Computed values

We ran GFN1-xTB (tight binding) on Sn2GeSi5 (space group R3m) and found that its compression modulus is 70 GPa.

We ran TPSS on L12 MgAg3 and found that its compression modulus is 90 GPa.

We ran PET-MAD-S 1.6 (machine-learned potential) on NaMoSe3 (space group Pm-3m) and found that its compression modulus is 68 GPa.

We ran PBE on rock-salt yttrium monosulphide (space group Fm-3m) and found that its compression modulus is 95 GPa. As measured, YS (Fm-3m) has a bulk modulus of 93 GPa.